First-principles data

At the r2SCAN+rVV10 level, the reaction PH3(g) → PH2* + H* (dissociative adsorption) at the two atoms of one dimer (bare Si and bare Si) on clean Si0.5Ge0.5(001)-(2×1), coherently strained to the Si lattice constant (−2.0%) (2.36 nm² surface cell) (remark: one random arrangement of the alloy) shows a new P-Si bond length in the product of 2.27 Å and a new H-Si bond length in the product of 1.49 Å. At the r2SCAN+rVV10 level, the reaction PH3(g) + H* → PH2* + H2(g) (exchange with a surface group; the two bonds swap partners) at a surface Si atom that is rebonded to a step on H-covered Si(001)-2×1 with rebonded SB steps (4.73 nm² cell) shows a new P-Si bond length in the product of 2.27 Å. At the r2SCAN+rVV10 level, the reaction PH3(g) → PH2* + H* (dissociative adsorption; PH2 goes to the Si atom and H to the Ge atom) at the two atoms of one dimer (bare Si and bare Ge) on clean Si0.75Ge0.25(001)-(2×1), coherently strained to the Si lattice constant (−1.0%) (2.36 nm² surface cell) (remark: one random arrangement of the alloy) shows a new P-Si bond length in the product of 2.27 Å and a new H-Ge bond length in the product of 1.53 Å. At the r2SCAN+rVV10 level, the reaction PH3(g) → PH2* + H* (dissociative adsorption; PH2 goes to the Si atom and H to the P atom) at the two atoms of one dimer (bare Si and bare P) on clean Si(001)-(2×1) (2.36 nm² surface cell) shows a new P-Si bond length in the product of 2.26 Å and a new H-P bond length in the product of 1.42 Å.